rhombohedral NaLiTaNbS6 (R3) by optB88-vdW → ΔH_f -1.16 eV/atom
NaLaHfZrO6 (I-4) by GGA-PBE → ΔH_f -3.23 eV/atom
monoclinic Nb2Mo2SeS5 (Pm) by PET-OMat-S (machine-learned potential) → ΔH_f -0.85 eV/atom
monoclinic YScGa4N6 (Cm) by GGA-PBE → ΔH_f -0.81 eV/atom
Co2Si-type Ni2Ge by GGA-PBEsol → ΔH_f -0.36 eV/atom [observed: formation enthalpy = -0.38 eV/atom (298 K)]
tetragonal ordered K0.25Rb0.75Bi2 (P-4m2) by GGA-PBE → ΔH_f -0.29 eV/atom
orthorhombic CaBi2 (Cmcm) by revPBE+D3(BJ) → ΔH_f -0.65 eV/atom
K4ZnP2 (R-3m) by PBEsol+D3(BJ) → ΔH_f -0.38 eV/atom
trigonal HfTa2C3 (P-3m1) by GGA-PBEsol → ΔH_f -0.83 eV/atom
Hf3Rh3Si2Ge (P-6) by GGA-PBEsol → ΔH_f -1.05 eV/atom
monoclinic Pb3Zr2TiO9 (Cm) by WC (remark: doubtful: it includes the strain energy of another functional's geometry) → ΔH_f -2.45 eV/atom
orthorhombic Al4BAs5 (Imm2) by SevenNet-0 (machine-learned potential) → ΔH_f -0.30 eV/atom
orthorhombic SnGe2Si21 (Cmm2) by LDA (remark: doubtful: it includes the strain energy of another functional's geometry) → ΔH_f 0.14 eV/atom
tetragonal SrLaCuO4 (I4mm) by LDA → ΔH_f -2.58 eV/atom
cubic Ti3Co (Pm-3m) by GGA-PBEsol → ΔH_f -0.02 eV/atom
tetragonal PbSn4Se5 (I4/mmm) by GGA-PBE → ΔH_f -0.46 eV/atom
monoclinic PtPdTe4 (P2_1/c) by SevenNet-l3i5 (machine-learned potential) → ΔH_f -0.31 eV/atom
rhombohedral MnBiSbTe4 (R3m) by LDA (remark: doubtful: it includes the strain energy of another functional's geometry) → ΔH_f -0.09 eV/atom
delta-TiN by r²SCAN → ΔH_f -1.95 eV/atom [observed: formation enthalpy = -338 kJ/mol (rock-salt (B1), 293 K)]
rhombohedral Cd4SSeTe2 (R3m) by PET-OMat-S (machine-learned potential) → ΔH_f -0.52 eV/atom
monoclinic SrCaCd4Sb4 (C2/m) by AM05 (remark: doubtful: it includes the strain energy of another functional's geometry) → ΔH_f -0.46 eV/atom
SnMoS4 (P21/m) by PBE+D3(BJ) → ΔH_f -0.57 eV/atom
trigonal Sc2Ge2S5 (P-3m1), 2D slab, thickness 1 layer by LAK (remark: doubtful: it includes the strain energy of another functional's geometry) → ΔH_f -1.18 eV/atom
orthorhombic AgCu2Sn (Cmcm) by GGA-PBEsol → ΔH_f 0.02 eV/atom